Simulation summary

Q: What does r²SCAN give for the Fe 2p core level of D03 Fe3Ge (reference: LaFePO, in space group 129)?
A: The core-electron binding energy (CEBE) measured from the Fermi level is 707.03 eV, the core-level shift (CLS) is 0.23 eV, the core-level binding energy shift due to initial-state effects is 0.15 eV and the core-hole screening contribution to the binding energy shift is 0.08 eV.

Task: estimate the GGA-PBEsol result for Mn3Co20B6 in Fm-3m.
Answer: current spin polarization (majority spin positive) 43 %

Task: estimate the r²SCAN result for BZT (Ba3ZnTa2O9).
Answer: Fröhlich α (electrons) 2.73, polaronic binding energy of a conduction electron 193 meV, electron polaron effective mass 1.6 m0, hole polaron coupling constant (Froehlich alpha) 3.88, E_bind of the hole polaron 279 meV and h⁺ polaron eff. mass 5.0 m0

Q: What does r2SCAN+U give for ZnScMo3O8 in Cc?
A: The shortest Mo–O bond length is 1.95 Å, the shortest Zn–O bond length is 1.96 Å and the shortest Sc–O bond length is 2.06 Å.

Task: estimate the HSE06 + SOC result for C9H9Br2CuN2 in C2/m (remark: The electrons are so heavy that they may hop rather than move in bands, which the calculation assumes).
Answer: S (undoped, τ ∝ 1/DOS, 600 K) -969 uV/K and S (undoped, τ ∝ 1/DOS, 900 K) -702 uV/K

Q: What does r2SCAN+rVV10 give for Ca4BiNTe in Cmcm (temperature: 600 K)?
A: The cubic anharmonic force as a percentage of the harmonic force at classical thermal displacements is 22, the % of heat-carrying phonon scattering from 4ph processes is 11 and the percentage of κ_lat carried by phonon coherences is 12.

Q: What does r2SCAN + SOC give for holes in LiSr2Si3 in Fddd (remark: The undoped crystal's own electrons and holes change the coefficient by 10 μV/K or more up to 10²⁰ per cm³ at 300 K, up to 10²⁰ at 600 K and up to 10²¹ at 900 K, and the second set's often at heavier doping and lower temperature too. Those values, of which some even have their sign reversed, hang on the gap, and on giving electrons and holes the same relaxation time. r2SCAN usually makes a gap too narrow. HSE06 gives these bands no gap)?
A: The absolute Seebeck coefficient S(T = 900 K) at doping level N = 1e+18 cm⁻³ is -46 uV/K, the absolute Seebeck coefficient S(T = 900 K) at doping level N = 1e+19 cm⁻³ is -43 uV/K, the absolute Seebeck coefficient S(T = 900 K) at doping level N = 1e+20 cm⁻³ is -20 uV/K and the absolute Seebeck coefficient S(T = 900 K) at doping level N = 1e+21 cm⁻³ is 60 uV/K.

Task: estimate the r²SCAN result for beta′-CuZn (remark: without LO-TO splitting).
Answer: maximum zone-center phonon frequency (no LO-TO splitting) 208 cm-1

Q: What does r²SCAN give for Cu3TaSe3S in R3m (at 600 K)?
A: The frequency at 50% cumulative lattice thermal conductivity is 32 cm-1 and the frequency at 90% cumulative lattice thermal conductivity is 65 cm-1.

Q: What does r²SCAN give for Ca2BiNbO6 in Cmc21?
A: The phonon contribution to the Helmholtz free energy (T = 50 K) is 58 meV/atom, the phonon contribution to the Helmholtz free energy (T = 100 K) is 56 meV/atom, the phonon contribution to the Helmholtz free energy (T = 200 K) is 44 meV/atom, the phonon contribution to the Helmholtz free energy (T = 298 K) is 23 meV/atom, the phonon contribution to the Helmholtz free energy (T = 600 K) is -77 meV/atom and the phonon contribution to the Helmholtz free energy (T = 1000 K) is -265 meV/atom.

Q: What does HSE06 + SOC give for holes in minyulite (KAl2(PO4)2F·4H2O) (remark: The holes are so heavy that they may hop rather than move in bands, which the calculation assumes)?
A: The absolute Seebeck coefficient S(T = 600 K) at doping level N = 1e+18 cm⁻³ is 835 uV/K, the absolute Seebeck coefficient S(T = 600 K) at doping level N = 1e+19 cm⁻³ is 637 uV/K, the absolute Seebeck coefficient S(T = 600 K) at doping level N = 1e+20 cm⁻³ is 438 uV/K and the absolute Seebeck coefficient S(T = 600 K) at doping level N = 1e+21 cm⁻³ is 236 uV/K.

Task: estimate the r²SCAN result for Sc3As2Se in Immm.
Answer: ρ (I ∥ a) at room temperature 17 μΩ cm, resistivity ρb at room temperature 16 μΩ cm and c-axis resistivity at room temperature 17 μΩ cm

Task: estimate the r²SCAN result for Sr3ZnPtO6 in R-3c.
Answer: rms displacement of O along c at 298 K 0.097 Å and rms displacement of O perpendicular to c at 298 K 0.091 Å

Q: What does r2SCAN+rVV10 give for CsP7 in Pbcm (temperature: 600 K)?
A: The phononic part of the thermal conductivity for heat flow along the crystallographic a axis is 0.32 W/(m·K), the b-direction phonon thermal conductivity kph is 0.31 W/(m·K) and the LTC along the c-axis is 1.1 W/(m·K).

Task: estimate the r2SCAN + SOC result for ordered ZnTe0.5Se0.5 in Cm.
Answer: equilibrium electron-hole pair density of the undoped crystal at 900 K 1.8e+15 per cm³

Q: What does r2SCAN+U give for wolframite-type MnMoO4 in P2/c (temperature: 300 K)?
A: The median phonon mean free path for heat conduction is 12 nm, the median group velocity vg of the heat carriers is 3.0 km/s and the median τph (heat carriers) is 3.7 ps.

Q: What does r²SCAN give for BaBi(SeO3)2Cl in Cmc2_1?
A: The largest electro-optic tensor element rij is 7.94 pm/V, the largest product of the cubed refractive index and the Pockels coefficient is 62.3 pm/V and the largest n³r divided by the dielectric constant along the field is 4.69 pm/V.

Task: estimate the r2SCAN+rVV10 result for MnOSe in Pnma (temperature: 600 K).
Answer: median phonon mean free path for heat conduction 51 nm, median group velocity vg of the heat carriers 3.1 km/s and median τph (heat carriers) 14 ps

Q: What does r²SCAN give for tolovkite (IrSbS) in P2_13?
A: The largest electro-optic tensor element rij is 0.46 pm/V, the largest product of the cubed refractive index and the Pockels coefficient is 25.7 pm/V, the largest n³r divided by the dielectric constant along the field is 1.37 pm/V and the RI is 3.813.

Task: estimate the r²SCAN result for Cu2ScAlO4 in P-3m1 (remark: without LO-TO splitting).
Answer: maximum zone-center phonon frequency (no LO-TO splitting) 771 cm-1

Task: estimate the r2SCAN + SOC result for Zn2Sn2SbP3 in C2 (remark: The undoped crystal's own electrons and holes change the coefficient by 10 μV/K or more up to 10¹⁸ per cm³ at 900 K, and the second set's often at heavier doping and lower temperature too. Those values hang on the gap, and on giving electrons and holes the same relaxation time. r2SCAN usually makes a gap too narrow. HSE06 gives these bands a gap of 1.00 eV).
Answer: S (undoped, τ ∝ 1/DOS, 600 K) -517 uV/K and S (undoped, τ ∝ 1/DOS, 900 K) -337 uV/K

Task: estimate the r²SCAN result for GaOF in P4_12_12 (temperature: 600 K).
Answer: cubic anharmonic force as a percentage of the harmonic force at classical thermal displacements 22, % of heat-carrying phonon scattering from 4ph processes 14 and percentage of κ_lat carried by phonon coherences 12

Q: What does r2SCAN+U give for CuMgCoF6 in C2/c (temperature: 300 K)?
A: The lattice thermal conductivity is 3.3 W/(m·K), the lattice thermal conductivity without isotope scattering is 3.3 W/(m·K), the lattice thermal conductivity κL for 100 nm grains is 2.9 W/(m·K), the lattice heat diffusivity is 1.0 mm²/s, the heat capacity at constant volume (Cv) is 3.13 MJ/(m³ K) and the heat-capacity-weighted anharmonic linewidth (% of frequency) is 3.2.

Task: estimate the r²SCAN result for δ-Pd2Al3.
Answer: dω/dP of the highest-frequency phonon 4.4 cm-1/GPa, Grüneisen parameter of the highest-frequency mode 1.81, lowest Grüneisen parameter among modes from 50 cm-1 upward 1.35 and bulk modulus B 141 GPa

Q: What does HSE06 + SOC give for holes in Ag2VO2(AsO4) in P-1 (remark: The holes are so heavy that they may hop rather than move in bands, which the calculation assumes)?
A: The absolute Seebeck coefficient S(T = 600 K) at doping level N = 1e+18 cm⁻³ is 796 uV/K, the absolute Seebeck coefficient S(T = 600 K) at doping level N = 1e+19 cm⁻³ is 598 uV/K, the absolute Seebeck coefficient S(T = 600 K) at doping level N = 1e+20 cm⁻³ is 399 uV/K and the absolute Seebeck coefficient S(T = 600 K) at doping level N = 1e+21 cm⁻³ is 202 uV/K.

Task: estimate the r2SCAN + SOC result for ordered Hf0.5Zr0.5S3 in Pm.
Answer: S (undoped, τ ∝ 1/DOS, 900 K) -676 uV/K

Task: estimate the HSE06 + SOC result for holes in CaBiO(CO3)F in Pcca (remark: The holes are so heavy that they may hop rather than move in bands, which the calculation assumes).
Answer: peak τ-scaled power factor σS²/τ at room temperature 12 ×10¹⁰ W/(m K² s), peak τ-scaled power factor σS²/τ at 600 K 9.5 ×10¹⁰ W/(m K² s) and peak τ-scaled power factor σS²/τ at 900 K 7.1 ×10¹⁰ W/(m K² s)

Task: estimate the HSE06 + SOC result for holes in MoSeS in P-6m2.
Answer: absolute Seebeck coefficient S(T = 600 K) at doping level N = 1e+18 cm⁻³ 619 uV/K, absolute Seebeck coefficient S(T = 600 K) at doping level N = 1e+19 cm⁻³ 422 uV/K, absolute Seebeck coefficient S(T = 600 K) at doping level N = 1e+20 cm⁻³ 228 uV/K and absolute Seebeck coefficient S(T = 600 K) at doping level N = 1e+21 cm⁻³ 78 uV/K

Q: What does r²SCAN give for TlAs2O6 in P-31m?
A: The optical permittivity ε_opt is 4.21, the ε_ionic is 9.04, the RI is 2.05, the optical anisotropy Δn is 0.007, the normal-incidence reflectivity from ε∞ is 0.119 and the optical polarizability is 14.1 Å³ per formula unit.

Q: What does r2SCAN + SOC give for electrons in Ba2Ca2P2Se in I4/mmm (remark: The undoped crystal's own electrons and holes change the coefficient by 10 μV/K or more up to 10¹⁹ per cm³ at 900 K, and the second set's often at heavier doping and lower temperature too. Those values hang on the gap, and on giving electrons and holes the same relaxation time. r2SCAN usually makes a gap too narrow. HSE06 gives these bands a gap of 1.00 eV)?
A: The absolute Seebeck coefficient S(T = 600 K) at doping level N = 1e+18 cm⁻³ is -486 uV/K, the absolute Seebeck coefficient S(T = 600 K) at doping level N = 1e+19 cm⁻³ is -300 uV/K and the absolute Seebeck coefficient S(T = 600 K) at doping level N = 1e+20 cm⁻³ is -132 uV/K.

Q: What does r²SCAN give for SrGa2SnO6 in R-3?
A: The Fröhlich α (electrons) is 1.90, the polaronic binding energy of a conduction electron is 122 meV, the electron polaron effective mass is 0.52 m0 and the average ħω_LO is 62 meV.

Q: What does r²SCAN give for VBe12 in I4/mmm?
A: The ω_max is 901 cm-1, the DOS-weighted average phonon frequency ωav is 508 cm-1, the Debye temperature from the first moment of the phonon density of states is 975 K, the widest gap in the phonon density of states is 0 cm-1, the vibrational energy at 0 K is 94.6 meV/atom and the heat capacity per unit mass at constant volume and 298 K is 1.26 J/g·K.